r²SCAN+D3(BJ) run on YZnIn2 (space group P4/mmm), neutral Y-on-In antisite, 32-atom supercell, elemental reference states finished: defect formation energy = 0.8 eV
PBEsol run on Hg2ZnS3 (space group Cmc2_1) finished: volume = 23 Å³ per atom
HSE06 run on YInGaN3 (space group P21), (100) surface, 10.6 Å film finished: mean distance to the nearest neighbour = 1.986 Å, distance between the film's outermost nuclei = 9.080 Å, shortest distance between two atoms = 1.835 Å
PBEsol run on Heusler MnRu2Sb, Fe incorporated on the Mn sublattice, 1 in every 8 substituted finished: substitution energy = 0.4 eV